beta-Si3N4 in P63/m, interstitial Ir, charge +2, spin 1/2, about Ci symmetry, nucleus: Ir with 6 N at 2.26 to 2.54 Å, part of the defect and with the most spin | PBEsol on HSE06 geometries (remark: transition-metal guests' couplings missed their lab check; the orbital term is left out, and may be large; the isotropic part lacks core polarization) | anisotropic ¹⁹³Ir hyperfine constant b (A∥ = a + 2b): 17.6 MHz